BiMnSe2Br (Pnma), (001) slab, t_film = 12.7 Å by DFT-r2SCAN (remark: not the ground state) -> net moment 1.00 μB per atom